DFT results

When Mg7MnAs4 [#111] is calculated with PBE, the energy of formation is -0.22 eV/atom. When Ba2SnS4 [#40] is calculated with PBE, the energy of formation is -1.46 eV/atom.